Simulation summary

r²SCAN+rVV10 with PBEsol's Born charges and ε∞ predicts that SrHfO3 with the perovskite structure ((110) film at 0% biaxial strain, space group P-1, pseudocubic axes a ≤ b, single domain at 0 K and fixed strain) (remark: not checked against measurements) has a mean static dielectric constant ε0 of 27.6, a static dielectric constant εs normal to the film plane of 27.8, a static κ along the a axis of 28.3, a static permittivity εb of 27.3 and a static εr along c of 27.1.

DFT (PBEsol) gives ZrO2:Cr (12.5 cat%) in the monoclinic P21/c phase with compensating V_O on 3.12% of sites (stress-free, one quasi-random Zr28Cr4O62 cell) a ⟨ε^S⟩, static relative permittivity of 20.1, a minimum principal value of the static relative permittivity tensor at fixed strain of 16.8, a median principal value of the static relative permittivity tensor, constant strain of 20.7 and a largest principal static dielectric constant at fixed strain of 22.7.

r²SCAN+rVV10 gives Pca2_1 HfO2:Al with 6.25% Al on the cation sublattice and 1.56% compensating plus 1.56% uncompensated V_O on the O sublattice (stress-free, one quasi-random Hf30Al2O62 cell) (remark: not checked against measurements) a ⟨ε^S⟩, static relative permittivity of 22.4, a one third of the trace of the optical dielectric tensor of 4.82, a low-frequency dielectric constant along [100], the long axis, at constant strain of 19.5, a constant-strain static dielectric constant, b-axis component of 22.8 and a static dielectric constant along the polar c axis at fixed strain of 24.7.

DFT (PBEsol) gives tetragonal (P42/nmc) HfO2 with Al on 3.12% of the cation sites, Gd on 3.12% of the cation sites and compensating vacancies on 1.56% of the O sites (stress-free, one quasi-random Hf30AlGdO63 cell) (remark: the same calculation in r2SCAN+rVV10 missed its lab check; the tetragonal cell is distorted, and is tetragonal only on average; linear only in small fields) a ⟨ε^S⟩, static relative permittivity of 36.0, a minimum principal value of the static relative permittivity tensor at fixed strain of 20.6, a median principal value of the static relative permittivity tensor, constant strain of 41.0 and a largest principal static dielectric constant at fixed strain of 46.4.

DFT (PBEsol) predicts that Hf0.5Zr0.5O2:Mg (3.12 cat%) in the monoclinic P21/c phase with compensating V_O on 1.56% of sites (clamped to the polar phase's (111) plane at 0% biaxial strain, in its own lowest orientation, one quasi-random Zr16Hf15MgO63 cell) (remark: not checked against measurements; the monoclinic phase is strongly distorted) has a ⟨ε^S⟩, static relative permittivity of 26.2, a low-frequency clamped dielectric constant normal to the film, long axis at about 55° and twofold axis at about 55° to the normal, normal within its acute angle of 22.3, a one third of the trace of the optical dielectric tensor of 5.05, a minimum principal value of the static relative permittivity tensor at fixed strain of 17.2, a median principal value of the static relative permittivity tensor, constant strain of 23.9 and a largest principal static dielectric constant at fixed strain of 37.5.

DFT (PBEsol) predicts that P42/nmc tetragonal Hf0.5Zr0.5O2 containing 3.12% titanium on the metal sites (stress-free, one quasi-random Zr16Hf15TiO64 cell) (remark: the same calculation in r2SCAN+rVV10 missed its lab check; functionals disagree widely) has a ⟨ε^S⟩, static relative permittivity of 61.1, a minimum principal value of the static relative permittivity tensor at fixed strain of 19.5, a median principal value of the static relative permittivity tensor, constant strain of 80.5 and a largest principal static dielectric constant at fixed strain of 83.3.

DFT (LDA) gives t-Hf0.5Zr0.5O2 (P42/nmc) (clamped to the polar phase's (001) plane at -1% biaxial strain, in its own lowest orientation, one quasi-random Hf16Zr16O64 cell) (remark: the same calculation in r2SCAN+rVV10 missed its lab check) a ⟨ε^S⟩, static relative permittivity of 43.8, a static permittivity normal to the film at fixed strain, with its fourfold axis in the film's plane of 59.3, a minimum principal value of the static relative permittivity tensor at fixed strain of 18.9, a median principal value of the static relative permittivity tensor, constant strain of 53.2 and a largest principal static dielectric constant at fixed strain of 59.3.

DFT (PBEsol) predicts that t-phase Hf0.5Zr0.5O2 (P42/nmc) with 6.25% Al (cation-site basis) and 1.56% compensating O vacancies (O-site basis) (stress-free, one quasi-random Hf15Zr15Al2O63 cell) (remark: the same calculation in r2SCAN+rVV10 missed its lab check; the cell is held, and may deform if free; linear only in small fields; functionals disagree widely) has a ⟨ε^S⟩, static relative permittivity of 50.3, a minimum principal value of the static relative permittivity tensor at fixed strain of 20.2, a median principal value of the static relative permittivity tensor, constant strain of 51.2 and a largest principal static dielectric constant at fixed strain of 79.5.

DFT (LDA) predicts that Al-doped SrTiO3 perovskite with 1 Al on Ti sites and 1 interstitial hydrogen per 8 f.u. (lowest arrangement found, stress-free, space group P1, pseudocubic axes a ≤ b ≤ c, single domain at 0 K and fixed strain) (remark: the same calculation in r2SCAN+rVV10 missed its lab check; functionals disagree over twofold along one direction; the cell is polar, so this may be a frozen ferroelectric's response; omits the quantum motion that keeps real SrTiO3 non-polar) has a mean static dielectric constant ε0 of 150, a static κ along the a axis of 96.9, a static permittivity εb of 143 and a static εr along c of 211.

DFT (r2SCAN) predicts that polar orthorhombic (Pca21) Hf0.5Zr0.5O2 with Al on 12.5% of the cation sites, Ce on 6.25% of the cation sites and compensating vacancies on 3.12% of the O sites (stress-free, one quasi-random Hf13Zr13Al4Ce2O62 cell) (remark: the polar phase is strongly distorted) has a ⟨ε^S⟩, static relative permittivity of 28.3, a low-frequency dielectric constant along [100], the long axis, at constant strain of 22.6, a constant-strain static dielectric constant, b-axis component of 26.9 and a static dielectric constant along the polar c axis at fixed strain of 35.3.

DFT (PBEsol) gives tetragonal (P42/nmc) HfO2 with Fe on 12.5% of the cation sites and compensating vacancies on 3.12% of the O sites (stress-free, one quasi-random Hf28Fe4O62 cell) (remark: the same calculation in r2SCAN+rVV10 missed its lab check; the tetragonal cell is distorted, and is tetragonal only on average) a ⟨ε^S⟩, static relative permittivity of 27.8, a minimum principal value of the static relative permittivity tensor at fixed strain of 24.0, a median principal value of the static relative permittivity tensor, constant strain of 27.9 and a largest principal static dielectric constant at fixed strain of 31.5.

DFT (PBEsol) predicts that a rutile TiO2 supercell (8 formula units) containing 1 oxygen vacancy and 2 La substituting for Ti (lowest arrangement found, (101) film clamped to the lattice of SnO2, space group P1, the ideal rutile cell's axes, single domain at 0 K and fixed strain) (remark: the same calculation in r2SCAN+rVV10 missed its lab check; the rutile cell is probably only metastable; the rutile cell is partly reconstructed; for one orientation of the dopants; undoped rutile TiO2 comes out much too soft) has a mean static dielectric constant ε0 of 23.7, a static dielectric constant εs normal to the film plane of 30.6, a static κ along the a axis of 22.6, a static permittivity εb of 20.7 and a static εr along c of 27.9.